Simulation summary

When monoclinic Hg2ZnCdSe3Te (space group #8) is calculated with SCAN0 (remark: doubtful: it includes the strain energy of another functional's geometry), the enthalpy of mixing ΔH_mix from the R3m end members CdHg3Se3Te and CdZn3Se3Te is -1.691 meV atom⁻¹.